one Na atom on free-standing monolayer 1H-MoS2 with two S vacancies, one in each face and as close as they can be, at 6% biaxial tension by HSE06+rVV10 on r2SCAN+rVV10 geometries (remark: the same calculation in r2SCAN+rVV10 missed its lab check; the highest hop lies on one face, not in the crossing) → energy relative to the free atom (at the transition state for passing through) -2.88 eV, energy relative to an adatom on the pristine sheet (at the transition state for passing through) -0.32 eV